Calculated properties

Cs3VO2S2 (Imm2) was studied in PBEsol, where its m$_h$* (harmonic average over directions) equals 3.957 m₀.
Ba2YO3F (P4/nmm) was studied in BLYP (remark: doubtful), where its m$_h$* (harmonic average over directions) equals 2.463 m₀.
SrAgAuSiTe3Se (P1) was studied in LDA, where its m$_h$* (harmonic average over directions) equals 0.280 m₀.
Within WC, CuAlSTe (Cc) is found to have a m$_h$* (harmonic average over directions) of 0.373 m₀.
MgHgZnCdS$_4$ (Cm) was studied in PBEsol, where its m$_h$* (harmonic average over directions) equals 0.294 m₀, its Voigt–Reuss–Hill shear modulus equals 20.20 GPa, its polycrystalline Young's modulus (Hill) equals 54.79 GPa, its maximum zone-centre vibrational frequency of the computational cell equals 359.0 cm-1, its mixing enthalpy with respect to Cm Hg$_2$ZnCdS$_4$ and Cm Mg$_2$ZnCdS$_4$ equals -3.339 meV/atom and its polycrystalline Poisson's ratio ν (Hill average) equals 0.356.
Within rVV10, HfP$_2$O$_6$F$_2$ (P$\bar{3}$m1) (remark: doubtful) is found to have a m$_h$* (harmonic average over directions) of 2.251 m₀.
Within rSCAN, Mg$_5$S$_4$Se (I4/mmm) is found to have a m$_h$* (harmonic average over directions) of 0.505 m₀.
Al$_4$Ga$_2$PN$_5$ (C2) was studied in r2SCAN, where its m$_h$* (harmonic average over directions) equals 0.476 m₀.
Within r²SCAN+D3(BJ), ScNbO4 (C2/c) (remark: doubtful) is found to have a m$_h$* (harmonic average over directions) of 2.490 m₀.
Within HSE06, Cs$_2$GeCl$_5$I (I4mm) is found to have a m$_h$* (harmonic average over directions) of 1.244 m₀.
B$_4$P$_3$N (Imm2) was studied in HSE06, where its m$_h$* (harmonic average over directions) equals 0.340 m₀.
Within r2SCAN, AuInTe2 (P21) is found to have a m$_h$* (harmonic average over directions) of 0.405 m₀.
Within HSEsol, CdSnO3 (P21/m) (remark: doubtful) is found to have a m$_h$* (harmonic average over directions) of 1.138 m₀.
Within rVV10, a two-dimensional (2D) nanosheet of W$_4$MoS$_6$Te$_4$ (Cm) (1 layer) (remark: doubtful) is found to have a m$_h$* (harmonic average over directions) of 0.580 m₀.
Co2MoSi3 (R3m) was studied in PBEsol (remark: doubtful: the gap is so narrow that the bands may be inverted), where its m$_h$* (harmonic average over directions) equals 0.930 m₀.
Within r²SCAN+rVV10, PbGeTeO$_6$ (P312) is found to have a m$_h$* (harmonic average over directions) of 0.649 m₀.